{"formula": "Si3C (11-20) surface", "sg": "R3m, No. 160", "case": "t_film = 9.9 Å", "xc": "WC", "remark": "doubtful: it includes the strain energy of another functional's geometry", "surface energy [J/m^2]": 0.95}
{"formula": "Cu2InScO4 (11-20) surface", "sg": "P-3m1, No. 164", "case": "t_film = 8.3 Å", "xc": "PBE", "surface energy [J/m^2]": 0.88}
{"formula": "chalcopyrite copper gallium diselenide (110) surface", "case": "t_film = 5.9 Å", "xc": "MS2", "remark": "doubtful: it includes the strain energy of another functional's geometry", "surface energy [J/m^2]": 0.33}
{"formula": "W2MoGe2Si4", "sg": "Imm2", "case": "(010) surface, 19.6 Å film", "xc": "SevenNet-l3i5 (machine-learned potential)", "surface energy [J/m^2]": 2.13}
{"formula": "CdPbSTe (11-20) surface", "sg": "R3m, No. 160", "case": "t_film = 4.2 Å", "xc": "MACE-MPA-0 (machine-learned potential)", "surface energy [J/m^2]": 0.08}
{"formula": "Ta2W2Mo (010) surface", "sg": "Cm, No. 8", "case": "t_film = 6.7 Å", "xc": "PET-OMat-S (machine-learned potential)", "surface energy [J/m^2]": 2.85}
{"formula": "alpha-aluminum oxide (0001) surface", "case": "t_film = 6.5 Å", "xc": "LDA", "remark": "doubtful: it includes the strain energy of another functional's geometry", "surface energy [J/m^2]": 2.07, "measured": "Al2O3 (R-3c): mean surface energy 1 J/m² (from equilibrium with liquid nickel, sessile drop)"}
{"formula": "rocksalt niobium monocarbide (001) surface", "sg": "Fm-3m, No. 225", "case": "t_film = 4.5 Å", "xc": "PW91", "remark": "doubtful: it includes the strain energy of another functional's geometry", "surface energy [J/m^2]": 1.52, "measured": "NbC (Fm-3m): mean surface energy 2.35 J/m²"}
{"formula": "NaMo3Se3", "sg": "P63/m", "case": "(0001) surface, 4.5 Å film", "xc": "PBE", "surface energy [J/m^2]": 0.89}
{"formula": "NiCuAl3 (11-20) surface", "sg": "P-3m1, No. 164", "case": "t_film = 4.1 Å", "xc": "r2SCAN", "surface energy [J/m^2]": 1.55}
{"formula": "MgBC (11-20) surface", "sg": "P-6m2, No. 187", "case": "t_film = 7.1 Å", "xc": "PET-OMAD-S (machine-learned potential)", "surface energy [J/m^2]": 1.69}
{"formula": "CoSn2", "sg": "I4/mcm", "case": "(101) surface, 4.1 Å film", "xc": "PBEsol", "surface energy [J/m^2]": 1.00}
{"formula": "Mg2ZnO3", "sg": "Immm", "case": "(010) surface, 4.3 Å film", "xc": "PBE+D4", "remark": "doubtful: it includes the strain energy of another functional's geometry", "surface energy [J/m^2]": 1.06}
{"formula": "LaPt2GeSi (100) surface", "sg": "P4/nmm, No. 129", "case": "t_film = 6.5 Å", "xc": "PBEsol", "remark": "doubtful: it includes the strain energy of another functional's geometry", "surface energy [J/m^2]": 1.41}
{"formula": "PtNi2 (10-11) surface", "sg": "P-3m1, No. 164", "case": "t_film = 4.3 Å", "xc": "PBEsol", "surface energy [J/m^2]": 2.41}
{"formula": "LaGeSi (100) surface", "sg": "I-4m2, No. 119", "case": "t_film = 4.3 Å", "xc": "r2SCAN", "remark": "doubtful: it includes the strain energy of another functional's geometry", "surface energy [J/m^2]": 0.96}